## In-Ga-Zn oxide (amorphous, 1:4:1 metal atomic ratio), Zn atom (bonded to 4 O at 1.86 to 2.01 Å), melt-quench model no. 1, without defects
LAK on r²SCAN geometries results
remark: such values missed their lab check; a learned potential made the glass
QCC C_Q for Zn-67: -22.7 MHz

## amorphous In-Ga-Zn oxide (In:Ga:Zn = 3:1:2), Zn atom (bonded to 4 O; 2.89 Å from the defect) at interstitial H (charge -1; as a hydroxyl; nearest metals Zn at 2.4 Å, Zn at 2.4 Å, Zn at 2.6 Å, In at 2.6 Å and In at 2.7 Å)
LAK on r²SCAN geometries results
remark: such values missed their lab check; a learned potential made the glass; it may ionize in a larger cell; metals trap two of the electrons, and in HSE06 such forms are almost never as stable as charge +1; the sign means little, as η is near 1
QCC C_Q for Zn-67: 24.9 MHz

## In-Ga-Zn oxide (amorphous, 4:2:3 metal atomic ratio), Zn atom (bonded to 5 O; 3.77 Å from the defect) at an O vacancy (charge +2; the missing O was bonded to 2 In and 2 Zn; nearest metals In at 2.2 Å, Zn at 2.3 Å, Zn at 2.4 Å, In at 2.5 Å and In at 3.4 Å)
LAK on r²SCAN geometries results
remark: such values missed their lab check; a learned potential made the glass; the sign means little, as η is near 1
QCC C_Q for Zn-67: -13.1 MHz

## reduced-density amorphous InGaZnO4 (ρ = 4.75 g cm⁻³), Zn atom (bonded to 3 O at 1.86 to 1.90 Å), melt-quench model no. 2, without defects
LAK on r²SCAN geometries results
remark: such values missed their lab check; a learned potential made the glass
QCC C_Q for Zn-67: 53.6 MHz

## In-Ga-Zn oxide (amorphous, 1:1:4 metal atomic ratio), Zn atom (bonded to 4 O; 2.55 Å from the defect) at an O vacancy holding two H (charge +2; as one H on metal and a hydroxyl; the missing O was bonded to 1 Ga and 2 Zn; nearest metals Ga at 1.8 Å, Zn at 1.9 Å, Zn at 2.9 Å, Ga at 3.3 Å and Zn at 3.4 Å)
HSE06 on r²SCAN geometries results
remark: such values missed their lab check; a learned potential made the glass; the sign means little, as η is near 1
QCC C_Q for Zn-67: -18.3 MHz

## non-crystalline In-Zn oxide of metal composition In:Zn = 1:5, Zn atom (bonded to 4 O at 1.87 to 2.01 Å), melt-quench model no. 1, without defects
r2SCAN results
remark: such values missed their lab check; a learned potential made the glass
QCC C_Q for Zn-67: -19.4 MHz
electric-field-gradient (EFG) asymmetry η: 0.77

## amorphous In-Ga-Zn oxide (In:Ga:Zn = 1:1:2), Zn atom (bonded to 4 O at 1.94 to 2.10 Å), defect-free, quenched sample 6
r2SCAN results
remark: such values missed their lab check; a learned potential made the glass; the sign means little, as η is near 1
QCC C_Q for Zn-67: 17.4 MHz
electric-field-gradient (EFG) asymmetry η: 1

## non-crystalline In-Zn oxide of metal composition In:Zn = 1:3, Zn atom (bonded to 4 O; 3.15 Å from the defect) at an O vacancy holding two H (charge 0; as two H on metals; the missing O was bonded to 2 In and 2 Zn; nearest metals Zn at 1.9 Å, Zn at 2.3 Å, In at 2.4 Å, In at 2.6 Å and Zn at 2.7 Å)
LAK on r²SCAN geometries results
remark: such values missed their lab check; a learned potential made the glass; includes a lasting rearrangement of the glass
QCC C_Q for Zn-67: 20.8 MHz

## amorphous In-Zn oxide (In:Zn = 1:1), Zn atom (bonded to 4 O; 3.08 Å from the defect) at an O vacancy holding two H (charge +2; as one H on metal and a hydroxyl; the missing O was bonded to 2 In and 1 Zn; nearest metals Zn at 1.9 Å, In at 2.0 Å, In at 2.3 Å, In at 3.2 Å and In at 3.4 Å)
LAK on r²SCAN geometries results
remark: such values missed their lab check; a learned potential made the glass
QCC C_Q for Zn-67: -21.8 MHz

## non-crystalline Ga-Zn oxide of metal composition Ga:Zn = 2:1, Zn atom (bonded to 4 O at 1.88 to 2.02 Å), melt-quench model no. 1, without defects
r²SCAN with semicore states results
remark: such values missed their lab check; a learned potential made the glass
QCC C_Q for Zn-67: -22.8 MHz

## non-crystalline Ga-Zn oxide of metal composition Ga:Zn = 1:5, Zn atom (bonded to 4 O at 1.87 to 2.04 Å), melt-quench model no. 2, without defects
r2SCAN results
remark: such values missed their lab check; a learned potential made the glass
QCC C_Q for Zn-67: -18.6 MHz
electric-field-gradient (EFG) asymmetry η: 0.71

## non-crystalline Ga-Zn oxide of metal composition Ga:Zn = 1:1, Zn atom (bonded to 4 O at 1.92 to 2.05 Å) (the higher in coupling of 2 such), melt-quench model no. 1, without defects
r2SCAN results
remark: such values missed their lab check; a learned potential made the glass
QCC C_Q for Zn-67: 14.6 MHz
electric-field-gradient (EFG) asymmetry η: 0.78

## In-Ga-Zn oxide (amorphous, 1:3:2 metal atomic ratio), Zn atom (bonded to 5 O and 1 H; to 6 O without the defect; 2.04 Å from the defect) at an O vacancy holding two H (charge 0; as two H on metals; the missing O was bonded to 1 Ga and 3 Zn; nearest metals Ga at 1.8 Å, Zn at 2.0 Å, Zn at 2.2 Å, Zn at 2.2 Å and Ga at 3.0 Å)
r2SCAN results
remark: such values missed their lab check; a learned potential made the glass
QCC C_Q for Zn-67: 11.8 MHz
electric-field-gradient (EFG) asymmetry η: 0.44

## non-crystalline Ga-Zn oxide of metal composition Ga:Zn = 5:1, Zn atom (bonded to 4 O at 1.92 to 2.08 Å) (the lower in coupling of 2 such), melt-quench model no. 2, without defects
r2SCAN results
remark: such values missed their lab check; a learned potential made the glass
QCC C_Q for Zn-67: -14.2 MHz
electric-field-gradient (EFG) asymmetry η: 0.85

## In-Ga-Zn oxide (amorphous, 2:1:3 metal atomic ratio), Zn atom (bonded to 5 O; to 4 O without the defect; 3.22 Å from the defect) at an O vacancy holding one H (charge +1; as H on metal; the missing O was bonded to 2 In and 2 Zn; nearest metals In at 1.9 Å, Zn at 1.9 Å, In at 2.4 Å, Zn at 2.4 Å and Zn at 3.7 Å)
HSE06 on r²SCAN geometries results
remark: such values missed their lab check; a learned potential made the glass
QCC C_Q for Zn-67: -18.4 MHz

## non-crystalline Ga-Zn oxide of metal composition Ga:Zn = 1:2, Zn atom (bonded to 4 O at 1.93 to 2.03 Å), melt-quench model no. 1, without defects
r2SCAN results
remark: such values missed their lab check; a learned potential made the glass
QCC C_Q for Zn-67: -15.0 MHz
electric-field-gradient (EFG) asymmetry η: 0.51